Simulation summary

Si-H-terminated α-cristobalite SiO₂(101) with 4.9 Si-H nm⁻², etch step (*O)3SiH + HF(g) + H2O(g) → (*O)2SiHF + *OH + H2O(g) (HF breaking the Si-O back bond, with H2O as the proton's relay), periodic slab with a lateral area of 1.63 nm²; transition-state theory on rev-vdW-DF2//r²SCAN+rVV10 (remark: r2SCAN+rVV10 missed its lab check on barriers); decadic logarithm of the barrier-crossing rate constant in s⁻¹ from the adsorbed state at 25 °C -1.5; decadic logarithm of the barrier-crossing rate constant in s⁻¹ from the adsorbed state at 250 °C 3.5; decadic logarithm of the barrier-crossing rate constant in s⁻¹ from the adsorbed state at 600 °C 6.2
β-Si₃N₄(0001) with respective NH₂ and NH surface densities of 6.0 and 6.0 nm⁻², reaction N-SiH2(SiH3)* + NH3 → N-SiH2(NH2)* + SiH4 (co-reactant's ligand exchange; following N-H* + Si3H8 → N-SiH2(SiH3)* + SiH4; the grafted Si is bonded to one NH of the surface), periodic cell with a 1.50 nm² cross section; transition-state theory on HSE06-D3(BJ)//r²SCAN+rVV10 with a CCSD(T) cluster correction (remark: r2SCAN+rVV10 missed its lab check on barriers); decadic logarithm of the unimolecular rate constant (s⁻¹) for reaction of the adsorbed complex at 300 °C 0.3; decadic logarithm of the unimolecular rate constant (s⁻¹) for reaction of the adsorbed complex at 400 °C 2.0